Calculated properties

DD-RSH-CAM run on Zn2SnSiP4 (space group I-4, #82), antimony substitutional on tin (Sb_Sn) finished: E_CBM - E(0/−) = 0.18 eV
r2SCAN+U run on MgCoMn3O8 (space group Cm) finished: Co atomic magnetic moment μ(Co) = -2.59 Bohr magnetons
r2SCAN with HSE06 band edges run on K2Ge(IO3)6 (space group R-3, #148), gallium substitutional on germanium (Ga_Ge), in equilibrium with the phases into which the crystal would decompose finished: formation energy in the +2 charge state with the Fermi level at the valence band maximum = -0.58 eV
r²SCAN run on WPdAu (space group P4/nmm), 197Au Mössbauer spectrum finished: QS(Au) = 0.85 mm/s, electric field gradient V_zz at Au = 8.00 ×10²¹ V/m², (V_xx − V_yy)/V_zz at the Au site = 0.00